clean ruthenium (0001) surface, reaction MoCl5 → MoCl4* + Cl* at a full inhibitor layer of acetic acid (bound by AcOH → C2H3O2* + ½ H2; 7.6 per nm²), 1.57 nm² supercell, gas pressure 10 Pa by transition-state theory on optB88-vdW//r²SCAN+rVV10 (remark: not checked against measurements; each molecule is taken to wait as the bound ion; the adsorbed precursor is ionized, so this holds only at about one per cell; the inhibitors move aside, over an unknown barrier; with estimated vibrations) => Arrhenius activation energy of the surface reaction starting from the adsorbed state at 400 °C 2.36 eV, log10 of the surface reaction rate constant relative to the adsorbed state, k in s⁻¹, T = 400 °C -6.2, log10(forward TOF / s⁻¹) at 400 °C, without the back reaction -8.4
clean cobalt (0001) surface, reaction Ru(EtCp)2 → C14H17Ru* + H* (by C-H scission; Ru(EtCp)2 = bis(ethylcyclopentadienyl)ruthenium) at a full inhibitor layer of butanethiol (bound by BuSH → C4H9S* + ½ H2; 6.1 per nm²), less one molecule per cell,, 1.47 nm² supercell, gas pressure 10 Pa by transition-state theory on optB88-vdW//r²SCAN+rVV10 (remark: not checked against measurements; an unconfirmed saddle; with estimated vibrations) => Arrhenius activation energy of the surface reaction starting from the adsorbed state at 250 °C 1.42 eV, log10 of the surface reaction rate constant relative to the adsorbed state, k in s⁻¹, T = 250 °C -0.6, log10(k_rev/s⁻¹) at 250 °C 9.6, log10 of the probability of reaction per gas-surface collision at 250 °C -12.7
amorphous Si3N4 with 4.3×10¹⁴ cm⁻² NH2 and 4.3×10¹⁴ cm⁻² NH, reaction [C6H3N3]H* + RuO4 → [C6H3N3]ORuO2(OH)* at a full inhibitor layer of benzotriazole (bound by benzotriazole + NH2* → C6H4N3* + NH3; 3.4 per nm²), 1.16 nm² supercell, gas pressure 10 Pa by transition-state theory on HSE06-D3(BJ)//r²SCAN+rVV10 (remark: not checked against measurements; its edge-sharing tetrahedra may be unusually reactive; one patch of a glass that a learned potential made; the slab has a lower form; with estimated vibrations) => Arrhenius activation energy of the surface reaction starting from the adsorbed state at 250 °C 0.78 eV, log10 of the surface reaction rate constant relative to the adsorbed state, k in s⁻¹, T = 250 °C 4.2, log10(k_rev/s⁻¹) at 250 °C -10.9, log10 of the probability of reaction per gas-surface collision at 250 °C -6.0
clean copper (111) surface, reaction Ru(EtCp)2 → C14H17Ru* + H* (by C-H scission; Ru(EtCp)2 = bis(ethylcyclopentadienyl)ruthenium) at a full inhibitor layer of 2,2,6,6-tetramethyl-3,5-heptanedione (enol) (bound by Hthd → C11H19O2* + ½ H2; 1.3 per nm²), 1.48 nm² supercell, gas pressure 10 Pa by transition-state theory on r²SCAN+rVV10 (remark: not checked against measurements; the inhibitors move aside, over an unknown barrier; with estimated vibrations) => Arrhenius activation energy of the surface reaction starting from the adsorbed state at 250 °C 1.25 eV, lg(A/s⁻¹) for the forward reaction of the adsorbed reactant, T = 250 °C 13.9, log10 of the surface reaction rate constant relative to the adsorbed state, k in s⁻¹, T = 250 °C 1.9, log10(k_rev/s⁻¹) at 250 °C 5.0, log10 of the probability of reaction per gas-surface collision at 250 °C -10.2
methylated a-SiO2 representing SiOCH, with surface densities of 2.8 nm⁻² for Si-CH3 and 1.4 nm⁻² for OH, reaction O-H* + PH2(tBu) → O-PH(tBu)* + H2 (PH2(tBu) = (tert-butyl)phosphine), 1.45 nm² supercell, gas pressure 10 Pa by transition-state theory on optB88-vdW//r²SCAN+rVV10 (remark: r2SCAN+rVV10 missed its lab check on sticking probabilities; one patch of a glass that a learned potential made; the slab may have a lower form; with estimated vibrations) => Arrhenius activation energy of the surface reaction starting from the adsorbed state at 250 °C 2.70 eV, log10 of the surface reaction rate constant relative to the adsorbed state, k in s⁻¹, T = 250 °C -14.8, log10(k_rev/s⁻¹) at 250 °C -10.1, log10 of the probability of reaction per gas-surface collision at 250 °C -24.8
clean TiN(100), reaction Si(nPr)Cl3 → SiC3H7Cl2* + Cl* (Si(nPr)Cl3 = trichloro(propyl)silane), 1.16 nm² supercell, gas pressure 10 Pa by transition-state theory on optB88-vdW//r²SCAN+rVV10 (remark: r2SCAN+rVV10 missed its lab check on sticking probabilities; its electronic state is in doubt; with estimated vibrations) => Arrhenius activation energy of the surface reaction starting from the adsorbed state at 250 °C 1.25 eV, log10 of the surface reaction rate constant relative to the adsorbed state, k in s⁻¹, T = 250 °C 0.9, log10(k_rev/s⁻¹) at 250 °C -6.5, log10 of the probability of reaction per gas-surface collision at 250 °C -1.3
hydroxylated wz-ZnO(0001) slab with a bridging OH surface density of 5.6 nm⁻², reaction O-H* + RuO4 → O-RuO3(OH)*, 1.08 nm² supercell, gas pressure 10 Pa by transition-state theory on r²SCAN+rVV10 (remark: this method missed its lab check on sticking probabilities; a higher saddle may lie on the way; includes a rearrangement of the surface; the path was followed in a higher electronic state; the polar slab has an unscreened field) => Arrhenius activation energy of the surface reaction starting from the adsorbed state at 250 °C 0.13 eV, lg(A/s⁻¹) for the forward reaction of the adsorbed reactant, T = 250 °C 12.8, log10 of the surface reaction rate constant relative to the adsorbed state, k in s⁻¹, T = 250 °C 11.5, log10(forward TOF / s⁻¹) at 250 °C, without the back reaction 4.3
a-Si2N2O with NH2, OH and NH surface densities of 1.7, 3.4 and 3.4 nm⁻², reaction PH3 → PH2* + H* (with the H going to the surface's N or O, opening one of the surface's Si-N bonds), 1.18 nm² supercell, gas pressure 10 Pa by transition-state theory on HSE06-D3(BJ)//r²SCAN+rVV10 (remark: r2SCAN+rVV10 missed its lab check on sticking probabilities; its edge-sharing tetrahedra may be unusually reactive; one patch of a glass that a learned potential made; the slab has a lower form) => Arrhenius activation energy of the surface reaction starting from the adsorbed state at 250 °C 1.88 eV, log10 of the surface reaction rate constant relative to the adsorbed state, k in s⁻¹, T = 250 °C -7.0, log10(k_rev/s⁻¹) at 250 °C 0.0, log10(forward TOF / s⁻¹) at 250 °C, without the back reaction -13.9